Na$_{4}$CdO$_{3}$ [Cc] / r2SCAN+rVV10 / shear elastic modulus: 21 GPa / Young modulus: 56 GPa
Ti$_{3}$VCrMnC [F$\bar{4}$3m] / r2SCAN meta-GGA / bulk modulus B$_{0}$: 127 GPa
Zr4V3CrAs4 [P4/mmm], (112) surface / r2SCAN meta-GGA / work function φ: 3.77 eV
WMn$_{3}$Al$_{4}$Si$_{4}$ [C2/m] / PBEsol+DMFT at 600 K with a fixed double counting / magnetic-ion character at the poorer band edge in DMFT, set to 0 if gapless or if a wide band determines the gap: 0.00 %